Calculated properties

Formula, Space group, Method, ħω_p [eV], RMS Fermi velocity [×10⁵ m/s], ρ·λ [×10⁻¹⁶ Ω m²], Lowest plasma frequency ω_p [eV], Maximum plasma frequency [eV], ρ × λ (best axis) [×10⁻¹⁶ Ω m²]
HfPdAl, P-62m, r2SCAN, 2.95, 4.83, 27.5, 0.97, 4.92, 9.91